Bi substituting for Se in Se (space group P3121) (under -2.25% of biaxial strain in the (0001) plane, 1 in 27) was studied in PET-OMat-S+D3(BJ) (machine-learned potential), where its substitutional energy equals -0.07 eV.

Within MACE-MPA-0 (machine-learned potential), S substituting for I (site 1 of 2) in Sc8P3I3 (space group P-1) (1 in 6) is found to have a substitutional energy of -2.95 eV.

Within GGA-PBE, arsenic replacing selenium in a sheet of GeSe (biaxially strained in plane by -1%, doped at 1 in 16) is found to have a substitutional energy of 1.44 eV.

Within PET-OMat-S (machine-learned potential), tantalum replacing niobium in C2NbSi (space group P63mc, no. 186) (1 in every 8 substituted) is found to have a substitutional energy of -0.23 eV.